Task: estimate the r2SCAN + Landauer transport result for Cl solute at the bcc Mo Σ13 (431)[-111] STGB (interstitial, 0.99 solute atoms per nm²) (remark: this method missed its lab check on pure metals' clean boundaries; may not be converged).
Answer: solute-induced increase in specific grain boundary resistance 0.073 fΩ m², ASR (area-specific resistance) 0.884 fΩ m², mean probability of electron backscattering at the interface 51.2 % and Landauer conductance per unit area 0.5788 ×10¹⁵ S/m²

Task: estimate the LAK + Landauer transport result for the B-doped (11-22)[1-100] symmetric tilt grain boundary in hcp Ru (interstitial, 1.06 solute atoms per nm²) (remark: the same calculation in r2SCAN missed its lab check on pure metals' clean boundaries; may not be converged).
Answer: solute-induced increase in specific grain boundary resistance 0.001 fΩ m², ASR (area-specific resistance) 0.394 fΩ m², mean probability of electron backscattering at the interface 39.9 % and Landauer conductance per unit area 1.012 ×10¹⁵ S/m²